First-principles data

Crystal  System  Functional  Remark  Result
amorphous GeSe2  one CO2 molecule  transition-state theory on rev-vdW-DF2 on r²SCAN+rVV10 geometries  not checked against measurements; a learned potential made the glass; uncertain by an order of magnitude or more; a real film may be far more permeable; in some cells counted from a lower form of the glass, or the top is approximate, as no saddle converged  log10 permeability in mol/(m s Pa) at 200 °C (dilute-gas limit, median of 5 cells) -20.3; log10 permeability in mol/(m s Pa) at 400 °C (dilute-gas limit, median of 5 cells) -18.7
product-side complex on the gas-phase ligand-exchange pathway from WH3(O)F + SiH4 to WH4(O) + SiH3F  singlet  PBE0-D3(BJ)//ωB97X-D3(BJ) (ωB97X-V for some structures)  not checked against measurements  relative enthalpy at 298 K (vs. separated reactants) -38.4 kJ/mol
an extra Sb atom in amorphous La2O3  mean over cells' lowest sites  DD-PBE0 on r²SCAN geometries  not checked against measurements; a learned potential made the glass; this method may prefer other sites; charge or spin leaves the guest in some cells; an electronic state is unsure; a charge between them is left out, as it didn't stay on the guest  (5+/3+) level relative to the valence band maximum 1.56 eV
cod adsorbed on Al/Cu-terminated θ-CuAl2(101)  cod: 1,5-cyclooctadiene  rev-vdW-DF2  this method missed its lab check  adsorption energy E_ads (negative = bound) -0.66 eV; formation energy w.r.t. CH4(g) + H2(g) 7.52 eV